Calculated properties

formula	system	functional	remark	average Nb nearest-neighbor distance [Å]	Nb off-centering distance [Å]	mag. moment/dopant [μ_B]	average distance from the original host atom to its nearest neighbors before substitution [Å]
HfS2 (P-3m1) with Nb on 11.1% of the Hf sites (1.7×10²¹ cm⁻³)	bulk layered crystal, periodic array of neutral dopants, at the undoped r2SCAN+rVV10 lattice, site symmetry -3m	r2SCAN+rVV10	not checked against measurements	2.510	0.00	1	2.539